Simulation summary

formula & case & functional & E$_{strain}$ [meV per atom] & average in-plane stress (tensile positive) [N/m] \\
\hline
Si$_3$C$_5$ & 2D form, -0.8% equibiaxial in-plane strain & GFN1-xTB (tight binding) & 1.583 & -1.344 \\